Computed values

Q: What does rev-vdW-DF2//r²SCAN+rVV10 give for the etch step (*O)Si(OH)3 + H2O(g) + H2O(g) → *OH + H2O(g) + Si(OH)4(g) (H2O breaking the last Si-O back bond, with a second H2O as the proton's relay; once the site has reacted with 2 H2O) on amorphous SiO₂ with a surface OH density of 4.1 nm⁻² (reaction site: Si, initial bonds to O: 1.62, 1.63, 1.63 and 1.63 Å, bond broken: 1.63 Å, cell area: 1.45 nm²) (remark: not checked against measurements; one patch of a glass that a learned potential made; one site of one small amorphous model; the surface is metastable, as it has a lower form)?
A: The co-adsorption energy of both molecules before reaction (negative if bound) is -1.40 eV, the reaction energy (from the separated reactants to the separated products) is 0.70 eV, the reaction energy (from the separated reactants to the adsorbed products, before desorption) is -0.96 eV and the desorption energy of both gaseous products is 1.66 eV.